* amorphous AlOF, ligand transfer F* + BBr3 → Br* + BFBr2, which hands Br to a top Al atom (originally bonded to 4 F and 2 O), 1.39 nm² cell: r2SCAN+rVV10 (remark: this method missed its lab check on barriers; a lower path may exist; one site of one small amorphous model; the saddle may be that of another motion; the starting site has a lower form) intrinsic barrier from the adsorbed state 0.96 eV, energy of the TS referenced to the separated reactants 0.29 eV, reverse reaction barrier with the products still adsorbed 0.31 eV
* a single Zn adatom on Cu(100): r2SCAN+rVV10 shortest distance to an Cu atom at the transition state of the lowest-barrier hop 2.38 Å, adatom height at the transition state of the easiest hop, relative to the clean surface's outermost atom 2.01 Å, net atomic charge from Bader analysis at the saddle of the easiest hop 0.13 e, absolute value of the Hirshfeld-projected spin moment on the adatom, easiest-hop TS 0.00 Bohr magnetons
* a-Ga2O3, one Kr atom, at one cell's lowest site, centred 2.38 Å from the nearest atom of the undisturbed glass, closest contact Kr to O 2.68 Å, at rest: r2SCAN+rVV10 (remark: a learned potential made the glass) highest harmonic eigenfrequency of the guest with the glass immobilised 150 1/cm, 2nd highest harmonic vibrational wavenumber of the guest in the rigid glass 130 1/cm, 3rd highest harmonic vibrational wavenumber of the guest in the rigid glass 130 1/cm
* amorphous indium gallium zinc oxide with an atomic ratio of In:Ga:Zn = 3:2:1, Ga atom (bonded to 5 O at 1.82 to 2.18 Å), defect-free, quenched sample 7: r2SCAN with semicore states (remark: such values missed their lab check; a learned potential made the glass) gallium-71 quadrupolar coupling C_Q -24.8 MHz